formula & system & method & remark & effective correlation energy U [eV] \\
\hline
peroxide center from intrinsic hole trapping (q = +2) in InGaZnO$_{4}$ quenched to the amorphous state at 3 K/ps & in a few-Å radius around an O site at the VB edge, original nearest neighbors Ga 1.80 Å, Zn 1.91 Å, Zn 1.98 Å & DD-PBE0 & a learned potential made the glass; not checked against measurements, and a related check on crystals missed; a single hole may be bound too weakly; one site in one model & -0.32 \\